Simulation summary

Q: What does PBEsol give for monoclinic Li3BrICl (No. 9) (under biaxial strain of +1.5% in the (100) plane)?
A: The lowest optical phonon at the zone centre (negative if imaginary) is 35.31 cm⁻¹, the mean electronic relative permittivity is 2.942 and the long-wavelength refractive index (mean over directions) is 1.715.